Computed values

DFT-r2SCAN gives Ni2Si [Pnma] (Co2Si-type structure, axes b < a < c, in shear on (101) along [010], other stresses relaxed) a d(Ni–Si) of the most stretched bond at shear strain γ = 0% of 2.548 Å, a d(Ni–Si) of the most stretched bond at shear strain γ = 1.4% of 2.577 Å, a d(Ni–Si) of the most stretched bond at shear strain γ = 3.5% of 2.624 Å, a d(Ni–Si) of the most stretched bond at shear strain γ = 7% of 2.712 Å, a d(Ni–Si) of the most stretched bond at shear strain γ = 10.5% of 2.816 Å and a d(Ni–Si) of the most stretched bond at shear strain γ = 14% of 2.929 Å.